harmonic transition-state theory on r2SCAN+rVV10//rev-vdW-DF2 run on ring-opening step C6(ring, ad) → C6(chain, ad) on the Si-terminated TaSi2(10-12) slab, chain-C6: a chain of bare carbon atoms, ring-C6: a ring of bare carbon atoms (remark: the same calculation in rev-vdW-DF2 missed its lab check on barriers; the surface itself rearranges) finished: log10 of the forward rate constant in s⁻¹ (200 °C) = 7.3, log10 of the forward rate constant in s⁻¹ (300 °C) = 8.4, log10 of the forward rate constant in s⁻¹ (400 °C) = 9.2, log10 of the backward rate constant in s⁻¹ (300 °C) = -0.8
DFT-LDA run on yttrium-doped Al0.83Sc0.17N, rocksalt phase, doping level 8.33% of cation sites, σ = 0, single SQS configuration, Al36Sc8Y4N48 (remark: not checked against measurements) finished: lattice constant a = 4.184 Å